* AlCu (R-3m, No. 166): DFT-LDA density of states within about 0.2 eV of the Fermi level 0.331 states/eV per atom
* AlFeMo (I4mm, No. 107): GGA-PBEsol density of states within about 0.2 eV of the Fermi level 0.734 states/eV per atom, mean Fermi velocity 2.906 10⁵ m/s
* B3GaN2P2 (Cm, No. 8): r2SCAN+D3(BJ) density of states within about 0.2 eV of the Fermi level 0.142 states/eV per atom
* B2 MgY (Pm-3m, No. 221): DFT-LDA density of states within about 0.2 eV of the Fermi level 1.248 states/eV per atom, mean Fermi velocity 2.859 10⁵ m/s